First-principles data

AlGeO3 in P-31m, (10-10) surface, 16.8 Å film by HSE → mean nearest-neighbour distance 1.795 Å, extent of the slab's atomic coordinates along the surface normal 15.50 Å, shortest nearest-neighbor distance 1.768 Å
PdSn in Pnma, (110) surface, 6.6 Å film by HSE → D(E) averaged from about 0.2 eV below to about 0.2 eV above EF 0.410 states/eV per atom
AmI2 in P21/c, (001) surface, 11.4 Å film by HISS → net magnetic moment μ 2.3 μB per atom
BaTiH4 in R-3m, neutral H vacancy (9-fold site), 42-atom cell, from the pure elements by r²SCAN (remark: doubtful: the cells may differ in a second way, such as a distortion that only some of them made, so their differences needn't come from the stated change) → defect formation enthalpy ΔHf -0.7 eV
elpasolite Cs2NaUCl6 by r²SCAN → max. atomic spin moment ms 2.695 Bohr magnetons
K2Ca2PAs in #99, neutral interstitial H (H_i), 24-site supercell, all Δμ = 0 relative to the elemental phases by r²SCAN+D3(BJ)-ATM (remark: doubtful: it includes the strain energy of another functional's geometry) → defect formation enthalpy ΔHf 1.2 eV
Ag4B4TeSSe6 in #1 by LDA (remark: doubtful) → hole effective mass mh* harmonically averaged over directions 0.330 m_e
MoP2 in #36, (1 0 0) slab, 6.2 Å slab by LDA → WF 4.6 eV
NaLiMnBr4 in I-4 by PBEsol+DMFT → computed VBM–CBM gap 4.6 eV
MgGa2, (0001)-oriented film, about 10 Å thick, with tin in place of the outermost gallium by rVV10 (remark: doubtful) → WF 4.6 eV
WAl in #227, (1 1 0) slab, 8.8 Å slab by r²SCAN → computed VBM–CBM gap 0.0 eV
La6SbTe3S2 in C2/m, P substituting for S, 1 in 6 by r²SCAN → energy of substitution 0.8 eV
TiNb3C2P2 in #156, (11-20) slab, 6.5 Å slab by HSE (remark: doubtful: it includes the strain energy of another functional's geometry) → surface formation energy 2.7 J m⁻²
CsRbLiCdF6 in #216 by r²SCAN → D(E) averaged from about 0.4 eV below to about 0.4 eV above EF 0.781 states/eV per atom
SnPtO4 in #109, (1 1 0) slab, 9.3 Å slab by HSE → computed VBM–CBM gap 1.9 eV
RhPtPdSn in Pmmm by N12 → D(E) averaged from about 0.4 eV below to about 0.4 eV above EF 0.826 states/eV per atom